Si on Hf's site near the interface of orthorhombic Hf0.5Zr0.5O2(100) on amorphous SiO2 (0.1 Å into the amorphous SiO2 from interface 1, at a site bonded to 6 O) was studied in hybrid DFT (HSE06) (remark: one site in one model; this method missed its lab check), where its isotropic 91Zr hyperfine parameter at the most spin-polarized atom in charge state -1 equals -102.2 MHz.